The reaction O-Ni(dmamp)* + H2O → O-Ni(OH)* + Hdmamp (co-reactant's ligand exchange; following O-H* + Ni(dmamp)2 → O-Ni(dmamp)* + Hdmamp; the grafted Ni is bonded to one O and one OH of the surface; dmamp = 1-dimethylamino-2-methyl-2-propoxo) on low-cristobalite SiO₂(101) with 4.9 single silanol groups per square nanometre (1.63 nm² cell) was studied in transition-state theory on ωB97M-V//r2SCAN+rVV10 (remark: r2SCAN+rVV10 missed its lab check on barriers; a lower path may exist; a spin crossing wasn't calculated; the products lie above the transition state; the reference surface isn't in its lowest form; the reference surface relaxed to a lower form), where its log10[k(100 °C)/s⁻¹], starting from the adsorbed state equals 7.3, its log10[k(200 °C)/s⁻¹], starting from the adsorbed state equals 8.5, its log10[k(300 °C)/s⁻¹], starting from the adsorbed state equals 9.3 and its log10[k(400 °C)/s⁻¹], starting from the adsorbed state equals 9.8.